Calculated properties

SiH3SiH2 on the Si-terminated tetragonal WSi2(112) surface at an initial Cl coverage of 8.0 atoms/nm², 1.24 nm² of surface per periodic cell / rev-vdW-DF2 (remark: the surface itself rearranges; the layer rearranges into a higher form than its reference, and a lower one may exist; the layer has a lower arrangement that the search missed; may include a further rebuilding of the surface) / net Bader charge of the adsorbate 0.34 e / adsorption-induced work function shift Δφ -0.46 eV / highest adsorbate normal-mode frequency (harmonic approximation) 2174 cm-1
adsorbed Cl atom on the Si-terminated CoSi2(111) surface precovered with 6.3 I atoms/nm², 1.12 nm² of surface per periodic cell / rev-vdW-DF2 (remark: the layer has a lower arrangement that the search missed) / net Bader charge of the adsorbate -0.66 e / adsorption-induced work function shift Δφ 0.23 eV / highest adsorbate normal-mode frequency (harmonic approximation) 287 cm-1